Simulation summary

* clean Pd(111), C atom (in C2H5; bonded to 2 H and C, and to Pd of the surface; one of 2 alike) of reacted AlEt3 (split into C2H5Al (on Pd) and 2 × C2H5 (on Pd)), surface coverage 0.95 nm⁻²: PBEsol ΔSCF on r2SCAN+rVV10 geometries (remark: not checked against measurements; other products may be lower) core-level C 1s binding-energy shift (relative to C bonded to 2 H, C and Al in gaseous AlEt3, after adding the adsorbate-free surface's work function) -0.80 eV